Simulation summary

[r2SCAN on HSE06 geometries] ferroelectric orthorhombic hafnia, In substituting for Hf (In_Hf), charge -2, spin 1/2, about C1 symmetry, nucleus: O with 3 Hf at 2.08 to 2.17 Å, 2.53 Å from the atom with the most spin (remark: this charge is never the stable one; the electron may be partly the host's own; in a test radical the isotropic part was over 25% off the all-electron value): isotropic part of the ¹⁷O hyperfine tensor = -54.8 MHz, anisotropic ¹⁷O hyperfine coupling constant b (A∥ = a + 2b) = -4.59 MHz
[r2SCAN on HSE06 geometries] alpha-aluminum oxide (#167), Tc substituting for Al (Tc_Al), charge 0, spin 1, about C1 symmetry, nucleus: O with 3 Al at 1.83 to 1.98 Å and 1 Tc at 2.00 Å, 2.0 Å from the atom with the most spin (remark: in a test radical the isotropic part was over 25% off the all-electron value): isotropic part of the ¹⁷O hyperfine tensor = -5.10 MHz, anisotropic ¹⁷O hyperfine coupling constant b (A∥ = a + 2b) = 2.92 MHz
[PBEsol on HSE06 geometries] monoclinic ZrO2 (P21/c), Tc on Zr's site, charge -3, spin 1, about C1 symmetry, nucleus: O with 2 Zr at 2.02 to 2.04 Å and 1 Tc at 2.03 Å, 2.03 Å from the atom with the most spin (remark: this charge is never the stable one; the ground state is unsure): isotropic part of the ¹⁷O hyperfine tensor = 0.15 MHz, anisotropic ¹⁷O hyperfine coupling constant b (A∥ = a + 2b) = -4.12 MHz, quadrupolar coupling constant χ of oxygen-17 = -1.67 MHz, N↑ − N↓ in the atom's Voronoi cell = 0.060 electrons